Simulation summary

compound & symmetry & case & theory & remark & result \\
\hline
BaCuFeO$_5$Y & P4mm & absolute temperature 300 K & r2SCAN+U & - & κ$_{ph}$ 4.9 W/mK; κ$_L$ (isotopically pure) 4.9 W/mK; κ$_{ph}$ with boundary scattering for 100 nm grains 3.6 W/mK; lattice thermal diffusivity (D$_{lat}$) 1.8 mm²/s; volumetric specific heat at constant volume 2.66 MJ/(m³ K); anharmonic phonon linewidth as a percentage of phonon frequency (weighted by heat capacity) 3.0 \\
yttrium(III) telluride & Fddd & absolute temperature 300 K & r2SCAN+rVV10 & - & κ$_{ph}$ 2.9 W/mK; κ$_L$ (isotopically pure) 2.9 W/mK; κ$_{ph}$ with boundary scattering for 100 nm grains 1.6 W/mK; lattice thermal diffusivity (D$_{lat}$) 2.5 mm²/s; volumetric specific heat at constant volume 1.16 MJ/(m³ K); anharmonic phonon linewidth as a percentage of phonon frequency (weighted by heat capacity) 0.98 \\
GdS$_3$Sc & Pnma & absolute temperature 300 K & DFT (r2SCAN) & - & lattice thermal conductivity (κ$_l$) along [100] 2.3 W/mK; b-axis lattice thermal conductivity 2.1 W/mK; c-axis lattice thermal conductivity 1.9 W/mK \\
CaGeMgO$_4$ & Pnma & absolute temperature 600 K & DFT (r2SCAN) & - & κ$_{ph}$ 3.4 W/mK; κ$_L$ (isotopically pure) 3.5 W/mK; κ$_{ph}$ with boundary scattering for 100 nm grains 2.8 W/mK; lattice thermal diffusivity (D$_{lat}$) 1.2 mm²/s; volumetric specific heat at constant volume 2.98 MJ/(m³ K); anharmonic phonon linewidth as a percentage of phonon frequency (weighted by heat capacity) 3.8 \\
PtSSe & C2/m & absolute temperature 300 K & r2SCAN+rVV10 & - & κ$_{ph}$ 58 W/mK; κ$_L$ (isotopically pure) 61 W/mK; κ$_{ph}$ with boundary scattering for 100 nm grains 19 W/mK; lattice thermal diffusivity (D$_{lat}$) 33 mm²/s; volumetric specific heat at constant volume 1.76 MJ/(m³ K); anharmonic phonon linewidth as a percentage of phonon frequency (weighted by heat capacity) 0.25 \\
bismuth tellurochloride & P6$_3$mc & absolute temperature 600 K & r2SCAN+rVV10 & - & lattice thermal conductivity (κ$_l$) along [100] 1.6 W/mK; b-axis lattice thermal conductivity 1.6 W/mK; c-axis lattice thermal conductivity 0.40 W/mK \\
LaY3O6 & Ia-3 & at 600 K & DFT (r2SCAN) & - & κ$_{ph}$ 3.6 W/mK; κ$_L$ (isotopically pure) 3.6 W/mK; κ$_{ph}$ with boundary scattering for 100 nm grains 2.6 W/mK; lattice thermal diffusivity (D$_{lat}$) 1.5 mm²/s; volumetric specific heat at constant volume 2.50 MJ/(m³ K); anharmonic phonon linewidth as a percentage of phonon frequency (weighted by heat capacity) 3.9 \\
gallium antimonate & P2$_1$/c & absolute temperature 600 K & DFT (r2SCAN) & - & κ$_{ph}$ 9.1 W/mK; κ$_L$ (isotopically pure) 9.1 W/mK; κ$_{ph}$ with boundary scattering for 100 nm grains 6.9 W/mK; lattice thermal diffusivity (D$_{lat}$) 2.6 mm²/s; volumetric specific heat at constant volume 3.48 MJ/(m³ K); anharmonic phonon linewidth as a percentage of phonon frequency (weighted by heat capacity) 2.6 \\
AgCu2SbSe4 & I-42m & at 300 K & DFT (r2SCAN) & - & lattice thermal conductivity (κ$_l$) along [100] 1.3 W/mK; b-axis lattice thermal conductivity 1.3 W/mK; c-axis lattice thermal conductivity 1.0 W/mK \\
Al$_2$SSi & I$\bar{4}$2d & absolute temperature 600 K & DFT (r2SCAN) & - & lattice thermal conductivity (κ$_l$) along [100] 11 W/mK; b-axis lattice thermal conductivity 11 W/mK; c-axis lattice thermal conductivity 10 W/mK \\
AsO$_8$Sc$_2$V & I$\bar{4}$m2 & absolute temperature 600 K & DFT (r2SCAN) & - & κ$_{ph}$ 2.6 W/mK; κ$_L$ (isotopically pure) 2.6 W/mK; κ$_{ph}$ with boundary scattering for 100 nm grains 2.4 W/mK; lattice thermal diffusivity (D$_{lat}$) 0.81 mm²/s; volumetric specific heat at constant volume 3.22 MJ/(m³ K); anharmonic phonon linewidth as a percentage of phonon frequency (weighted by heat capacity) 6.1 \\
monoclinic wolframite-type copper tungstate & - & absolute temperature 300 K & DFT (r2SCAN) & - & κ$_{ph}$ 7.2 W/mK; κ$_L$ (isotopically pure) 7.3 W/mK; κ$_{ph}$ with boundary scattering for 100 nm grains 4.9 W/mK; lattice thermal diffusivity (D$_{lat}$) 2.5 mm²/s; volumetric specific heat at constant volume 2.84 MJ/(m³ K); anharmonic phonon linewidth as a percentage of phonon frequency (weighted by heat capacity) 1.8 \\
CeCs$_2$La$_2$S$_6$ & C2/m & absolute temperature 600 K & r2SCAN+rVV10 & - & κ$_{ph}$ 1.1 W/mK; κ$_L$ (isotopically pure) 1.1 W/mK; κ$_{ph}$ with boundary scattering for 100 nm grains 0.94 W/mK; lattice thermal diffusivity (D$_{lat}$) 0.89 mm²/s; volumetric specific heat at constant volume 1.20 MJ/(m³ K); anharmonic phonon linewidth as a percentage of phonon frequency (weighted by heat capacity) 4.0 \\
YAuGeS3 & Pnma & at 300 K & DFT (r2SCAN) & - & lattice thermal conductivity (κ$_l$) along [100] 0.67 W/mK; b-axis lattice thermal conductivity 0.84 W/mK; c-axis lattice thermal conductivity 0.45 W/mK \\
AlMoO3 & P21/m & at 600 K & r2SCAN+U & - & κ$_{ph}$ 13 W/mK; κ$_L$ (isotopically pure) 13 W/mK; κ$_{ph}$ with boundary scattering for 100 nm grains 8.1 W/mK; lattice thermal diffusivity (D$_{lat}$) 4.2 mm²/s; volumetric specific heat at constant volume 3.14 MJ/(m³ K); anharmonic phonon linewidth as a percentage of phonon frequency (weighted by heat capacity) 2.1 \\
CuPbS$_3$Y & Pnma & absolute temperature 300 K & DFT (r2SCAN) & - & lattice thermal conductivity (κ$_l$) along [100] 0.72 W/mK; b-axis lattice thermal conductivity 1.0 W/mK; c-axis lattice thermal conductivity 0.36 W/mK \\
CaIr(BO3)2 & R-3 & at 600 K & DFT (r2SCAN) & - & κ$_{ph}$ 5.7 W/mK; κ$_L$ (isotopically pure) 5.8 W/mK; κ$_{ph}$ with boundary scattering for 100 nm grains 4.4 W/mK; lattice thermal diffusivity (D$_{lat}$) 1.7 mm²/s; volumetric specific heat at constant volume 3.32 MJ/(m³ K); anharmonic phonon linewidth as a percentage of phonon frequency (weighted by heat capacity) 2.6 \\
ClDyO$_4$W & C2/m & absolute temperature 300 K & DFT (r2SCAN) & - & lattice thermal conductivity (κ$_l$) along [100] 1.6 W/mK; b-axis lattice thermal conductivity 1.6 W/mK; c-axis lattice thermal conductivity 1.9 W/mK \\
Al$_2$MnTe$_4$ & I$\bar{4}$ & absolute temperature 300 K & r2SCAN+rVV10 & - & κ$_{ph}$ 4.6 W/mK; κ$_L$ (isotopically pure) 4.7 W/mK; κ$_{ph}$ with boundary scattering for 100 nm grains 2.6 W/mK; lattice thermal diffusivity (D$_{lat}$) 3.8 mm²/s; volumetric specific heat at constant volume 1.23 MJ/(m³ K); anharmonic phonon linewidth as a percentage of phonon frequency (weighted by heat capacity) 0.83 \\
iridium(III) sulfide & R$\bar{3}$c & absolute temperature 600 K & DFT (r2SCAN) & - & κ$_{ph}$ 14 W/mK; κ$_L$ (isotopically pure) 15 W/mK; κ$_{ph}$ with boundary scattering for 100 nm grains 8.5 W/mK; lattice thermal diffusivity (D$_{lat}$) 5.9 mm²/s; volumetric specific heat at constant volume 2.42 MJ/(m³ K); anharmonic phonon linewidth as a percentage of phonon frequency (weighted by heat capacity) 0.65 \\
Bi$_2$ClGdO$_4$ & P4/mmm & absolute temperature 600 K & DFT (r2SCAN) & - & lattice thermal conductivity (κ$_l$) along [100] 4.2 W/mK; b-axis lattice thermal conductivity 4.2 W/mK; c-axis lattice thermal conductivity 0.60 W/mK \\
KBOC & R3m & absolute temperature 600 K & DFT (r2SCAN) & - & lattice thermal conductivity (κ$_l$) along [100] 1.4 W/mK; b-axis lattice thermal conductivity 1.4 W/mK; c-axis lattice thermal conductivity 1.2 W/mK \\
MgFeCrO4 & Imma & at 300 K & r2SCAN+U & - & κ$_{ph}$ 32 W/mK; κ$_L$ (isotopically pure) 32 W/mK; κ$_{ph}$ with boundary scattering for 100 nm grains 13 W/mK; lattice thermal diffusivity (D$_{lat}$) 11 mm²/s; volumetric specific heat at constant volume 2.88 MJ/(m³ K); anharmonic phonon linewidth as a percentage of phonon frequency (weighted by heat capacity) 0.90 \\
γ-N$_3$Nb$_4$ & - & absolute temperature 600 K & DFT (r2SCAN) & metallic, and in good metals electrons carry most of the heat; by r2SCAN, their part is 20 W/(m K) at 300 K; the lattice part leaves out scattering by electrons, so may be too high & κ$_{ph}$ 12 W/mK; κ$_L$ (isotopically pure) 12 W/mK; κ$_{ph}$ with boundary scattering for 100 nm grains 10 W/mK; lattice thermal diffusivity (D$_{lat}$) 3.7 mm²/s; volumetric specific heat at constant volume 3.26 MJ/(m³ K); anharmonic phonon linewidth as a percentage of phonon frequency (weighted by heat capacity) 0.87 \\